Simulation summary

| Crystal | Symmetry | Functional | Remark | Magnetic moment per atom [μ_B/atom] | experiment |
|---|---|---|---|---|---|
| CoGe2Pr | Cmcm | r²SCAN | 4f moments left out | 0.00 | - |
| kesterite Ag2S4SiZn | - | r²SCAN | - | 0.00 | - |
| Pd3Ru3Ta2 | Pmmm | GGA-PBEsol | - | 0.00 | - |
| CaGe4O12Y2 | P4/nbm | r2SCAN+rVV10 | - | 0.00 | - |
| Re12Fe17 | I-43m | r²SCAN | - | 1.16 | - |
| α-Al2O4Sr | - | r2SCANh | - | 0.00 | - |
| AlFeMn | P63/mmc | r²SCAN | - | 1.98 | - |
| laitakarite (Bi4SSe2) | - | vdW-DF3-opt2 | - | 0.00 | - |
| Cu2GeTe4Zn | I-4 | r²SCAN | - | 0.00 | - |
| O5Sb2Si | C2/c | HSE | - | 0.00 | - |
| ordered Mg0.75Hg0.25Te | P-43m | r2SCAN0 | - | 0.00 | - |
| Mg11O26V6 | P-1 | r2SCAN+U | - | 0.00 | - |
| Ni6Sc12Si | Im-3 | r²SCAN | - | 0.04 | - |
| Al4Cr2O12Zn3 | C2/m | r2SCAN+U | - | 0.00 | - |
| Na4Zn3S5 | Pnma | r²SCAN | - | 0.00 | - |
| CaCuO6Se2 | C2/c | r2SCAN+U | - | 0.00 | - |
| C5Ta2Zr4 | C2/m | r²SCAN | - | 0.00 | - |
| LaPtSc | P4/nmm | r²SCAN | - | 0.00 | - |
| LiO6V3 | R3 | r²SCAN | - | 0.40 | - |
| Ag2AsRbS4 | I222 | r2SCAN+rVV10 | - | 0.00 | - |
| OsP4 | P21/c | r²SCAN | - | 0.00 | - |
| CeZr6O14 | Pmm2 | r2SCANh | - | 0.00 | - |
| L12 FePd3 | Pm-3m | r²SCAN | - | 1.11 | saturation moment per atom 1 μB (Cu3Au type, approximate value) |
| Al3Tc | Immm | r2SCAN+rVV10 | the magnetic order is undecided | 0.00 | - |
| AsMnO6Pt | P-31c | r²SCAN | - | 0.44 | - |
| Fe2Si | P-3m1 | r²SCAN | - | 0.00 | - |
| PbSe4Sn3 | Pm | r2SCAN+rVV10 | - | 0.00 | - |
| In5Ir2Sc4 | P2/m | r²SCAN | - | 0.00 | - |
| I4KNbO | C2 | HSE | - | 0.00 | - |
| Ca3Ge2P4 | P21/c | r2SCAN+rVV10 | - | 0.00 | - |
| rhombohedral Sb2Te3 | R-3m | r²SCAN | - | 0.00 | - |
| As2CaPd2 | I4/mmm | r²SCAN | - | 0.00 | - |